1. one I dopant atom occupying a lattice site in the surface plane of FM Ni(100), I displaced from the lattice site after relaxation: rev-vdW-DF2 (remark: metastable, as the impurity lies lower away from the site) I height above the topmost atoms of the clean surface 1.30 Å, off-center displacement of I 1.30 Å, minimum I–Ni interatomic distance 2.71 Å, AIM atomic charge q_I -0.17 e, change in the slab's magnetic moment -1.1 μB, largest atomic displacement in the host lattice 0.08 Å